Formula & Space group & Theory & Computed band gap E$_{g}$ [eV] \\
\hline
HfNa$_{2}$Li$_{2}$Te$_{4}$ & C222 & GW (G0W0@r2SCAN) & 4.66 \\